DFT results

At the PBEsol on r2SCAN geometries level, Li impurity in IrO2 in P4_2/mnm (chemical-potential range limited by precipitation of the pure elements or by vacancies forming spontaneously, without other compounds as competing phases) (remark: the same calculation in r2SCAN missed its lab check; this route is in doubt) shows an equilibrium activation energy for diffusion by the Ir vacancy mechanism, relative to its most stable site (Ir-rich limit) of 7.32 eV and an equilibrium activation energy Q for diffusion via Ir vacancies in the O-rich limit, measured from its lowest-energy site of 4.67 eV.
At the PBE0-D3(BJ)//ωB97X-D3(BJ) level, the reaction Hf(N(CH3)2)4(g) + SiHCl3(g) → Hf(N(CH3)2)3(SiCl3)(g) + HN(CH3)2(g) (remark: not checked against measurements; the saddle lies below the separated products) shows an activation enthalpy at 298 K relative to the separated reactants on the singlet surface of 26.7 kJ mol⁻¹.
According to LAK on r2SCAN geometries, a Zn atom (bonded to 4 O; 2.48 Å from the defect) at interstitial H (charge -1; as H on metal; nearest metals In at 1.8 Å, Zn at 2.4 Å, Zn at 2.5 Å, In at 2.8 Å and Zn at 3.0 Å) in amorphous InGaZnO_x (In/Ga/Zn molar ratio 2/1/3) (remark: such values missed their lab check; a learned potential made the glass; usually not the lowest form at this charge) has a ⁶⁷Zn quadrupole coupling C_Q (eQV_zz/h) of 21.7 MHz.
According to r2SCAN meta-GGA, a Si dangling bond backed by two Si and one Ge near the SiO2/Si0.75Ge0.25(110) interface, with the Si0.75Ge0.25 strained to Si (0.8 Å into the Si0.75Ge0.25 from interface 2, total charge 0, reaction: Si• + HF → Si-F + H) (remark: one path at one site in one model; not checked against measurements) has a reaction energy at infinite separation of reactants and products of 0.50 eV.
At the r2SCAN meta-GGA level, a chlorine-for-carbon substitution neighboring a magnesium-for-silicon substitution (ClC–MgSi) in 4H-SiC (4H polytype, charge +1, Cs symmetry, atom: the defect's Mg, with 3 C and 1 Cl as neighbours) (remark: the structure may be metastable in r2SCAN) shows an Einstein wavenumber ν̃_E in the stiffest direction with the remaining atoms held fixed of 468 cm^-1, a second-highest vibrational wavenumber from the single-atom partial Hessian (all other atoms frozen) of 459 cm^-1 and a single-atom vibrational frequency in the softest direction with all other atoms frozen of 336 cm^-1.
At the ωB97M-V//ωB97X-D3(BJ) level, the gas-phase dissociative electron attachment e⁻ + Mn(EtCp)(OH) → Mn(EtCp)⁻ + OH (remark: not checked against measurements) shows a thermochemical threshold E_th(0 K) of 3.50 eV.
At the PBEsol ΔSCF on r2SCAN+rVV10 geometries level, a C atom (bonded to H, 2 C and Mg; C-C 1.39 to 1.49 Å, C-Mg 2.28 Å) of intact adsorbed MgCp2 on monoclinic HfO2(-111) fluorinated to 18.3 F atoms/nm² (areal coverage of 0.76 per square nanometer) (remark: not checked against measurements; the surface is metastable, as it has a lower form; partly dissociated, with a bond stretched by over 18%; a bond of the surface opens) shows a C 1s XPS chemical shift vs. C bonded to H, 2 C and Mg in gaseous Cp2Mg of 0.95 eV.
At the r2SCAN meta-GGA level, an O atom (bonded to 3 Ga; 2.09 Å from the defect) at an O vacancy holding two H (charge 0; as two H on metals; the missing O was bonded to 3 Ga; nearest metals Ga at 1.7 Å, Ga at 1.9 Å, Ga at 2.0 Å, Ga at 3.2 Å and Zn at 3.2 Å) in amorphous GaZnO_x (Ga/Zn = 5/1) (remark: such values missed their lab check; a learned potential made the glass; includes a lasting rearrangement of the glass) shows an oxygen-17 quadrupolar coupling C_Q of 3.24 MHz and an EFG asymmetry parameter η of 0.47.